First-principles data

| Compound | Space group | System | Theory | Remark | Surface energy [J/m²] |
|---|---|---|---|---|---|
| Al3Cu2NiZr3 (10-10) surface | No. 189 | 22.5 Å film | BEEF-vdW | doubtful: it includes the strain energy of another functional's geometry | 2.04 |
| Sn4ZnRh2 (10-11) surface | No. 166 | 3.7 Å film | r2SCAN+D3(BJ)-ATM | - | 0.99 |
| SrHOBr (010) surface | No. 12 | 6.4 Å film | r2SCAN+D3(BJ) | - | 0.55 |
| Ir8Mg (110) surface | No. 139 | 11.5 Å film | PBEsol | - | 3.21 |
| ZnBa2 (101) surface | No. 140 | 5.5 Å film | optPBE-vdW | doubtful: it includes the strain energy of another functional's geometry | 0.42 |
| IrV3 (110) surface | No. 225 | 10.5 Å film | r²SCAN | - | 3.00 |
| Sn2Au5Sb2 (010) surface | No. 12 | 8.9 Å film | PBEsol | doubtful: the cells may differ in a second way, such as a distortion that only some of them made, so their differences needn't come from the stated change | 0.50 |
| InCaN (110) surface | No. 129 | 10.2 Å film | optB88-vdW | doubtful: it includes the strain energy of another functional's geometry | 0.55 |
| NiPtCo2 (100) surface | No. 139 | 7.2 Å film | EAM (force field) | - | 2.38 |
| V3C (100) surface | No. 59 | 10.4 Å film | HISS | doubtful: it includes the strain energy of another functional's geometry | 3.15 |
| CuGe2P3 (010) surface | No. 9 | 5.7 Å film | WC | doubtful: it includes the strain energy of another functional's geometry | 0.93 |
| Ag2ThBa2Se5 (100) surface | No. 12 | 19.0 Å film | r²SCAN | - | 0.51 |